adsorbed Si₂Cl₆ on the Si-terminated tetragonal-phase MoSi₂(112) slab with a preadsorbed PF₃ coverage of 3.2 nm⁻², 1.24 nm² surface supercell
functional: r²SCAN+rVV10//rev-vdW-DF2
remark: the same calculation in rev-vdW-DF2 missed its lab check on clean surfaces; an adsorbed state may be short-lived
binding energy to the surface (negative if bound): -0.69 eV
E_ads − E_ads(clean surface), positive if weaker: -0.09 eV

SiH₃N(CH₃)₂ adsorbed on the Si-terminated TaSi₂(10-12) surface pre-covered by 6.5 I nm⁻², 1.53 nm² surface supercell
functional: r²SCAN+rVV10//rev-vdW-DF2
remark: the same calculation in rev-vdW-DF2 missed its lab check on clean surfaces; the surface itself rearranges; an adsorbed state may be short-lived; it may split as it lands; the search may have missed a lower arrangement of the layer
binding energy to the surface (negative if bound): -0.47 eV

CO₂ adsorbed on H-terminated Ge(100)-(2×1) with one H per dimer atom, associative (non-dissociative) adsorption at 0.78 nm⁻²
functional: ωB97M-V//r²SCAN+rVV10
remark: not checked against measurements
ΔE_ads (negative means binding): -0.22 eV

SiH₄ on the Si-terminated CoSi₂(111) surface bearing 3.4 acetylacetonate ligands per nm², 1.49 nm² cell, acac: acetylacetonate
functional: rev-vdW-DF2
remark: this method missed its lab check on clean surfaces; the surface itself rearranges; the layer rearranges into a lower form than its reference; the layer has a lower arrangement that the search missed
binding energy to the surface (negative if bound): -0.20 eV

Hf(OEt)4 adsorbed on hydroxylated anatase TiO2(001), with 4.7 terminal OH per nm², coverage 0.39 per nm², intact
functional: RPBE-D3//r²SCAN+rVV10
remark: not checked against measurements; the real surface's reconstruction is left out; counts from the monomer, though the vapour can be largely dimers
ΔE_ads (negative means binding): -1.85 eV

CH₃ adsorbed on the Si-terminated NiSi₂(111) surface pre-covered by 9.5 Cl nm⁻², 1.15 nm² surface supercell
functional: optB88-vdW//rev-vdW-DF2
remark: the same calculation in rev-vdW-DF2 missed its lab check on clean surfaces; the surface itself rearranges; the layer rearranges into a higher form than its reference, and a lower one may exist
binding energy to the surface (negative if bound): -1.79 eV
E_ads − E_ads(clean surface), positive if weaker: 0.90 eV

CH₃OH adsorbed on Mo(321) with an Cl precoverage of 7.2 nm⁻², 1.11 nm² surface supercell
functional: optB88-vdW//rev-vdW-DF2
remark: the same calculation in rev-vdW-DF2 missed its lab check on clean surfaces
binding energy to the surface (negative if bound): -1.01 eV
E_ads − E_ads(clean surface), positive if weaker: 0.04 eV

Sc(Me-amd)3 adsorbed on Sc/Si-terminated ScSi(010) (axes c < a < b), Me-amd: N,N'-dimethylacetamidinate
functional: optB88-vdW//rev-vdW-DF2
remark: the same calculation in rev-vdW-DF2 missed its lab check
binding energy to the surface (negative if bound): -4.31 eV
energy of formation from Sc(s), CH₄(g), NH₃(g) and H₂(g): 5.16 eV

SiH2(NEt2)2 adsorbed on hydroxylated wurtzite ZnO(0001), with 5.6 bridging OH per nm², associative (non-dissociative) adsorption at 0.69 nm⁻²
functional: r²SCAN+rVV10
remark: not checked against measurements; the slab has an unscreened polarization field; a bond of the surface opens
ΔE_ads (negative means binding): -2.05 eV

HNMe2 adsorbed on bare Au(111), associative (non-dissociative) adsorption at 0.86 nm⁻²
functional: rev-vdW-DF2
remark: the same calculation in r2SCAN+rVV10 missed its lab check; the real surface's reconstruction is left out
ΔE_ads (negative means binding): -0.87 eV

Pt(MeCp)Me3 adsorbed on GaN(0001), with OH on three in four of the top Ga atoms and H2O on the rest, associative (non-dissociative) adsorption at 0.95 nm⁻²
functional: ωB97M-V//r²SCAN+rVV10
remark: not checked against measurements; the slab has an unscreened polarization field; the surface is metastable, as it has a lower form
ΔE_ads (negative means binding): -0.71 eV

CH₃CH(CH₃)NCCH₂(ads) on the mixed Ni–Si termination of NiSi(010) (unit cell edges b < a < c)
functional: rev-vdW-DF2
remark: this method missed its lab check
binding energy to the surface (negative if bound): -2.90 eV
E_form (ref. CH₄(g), NH₃(g), H₂(g)): 3.26 eV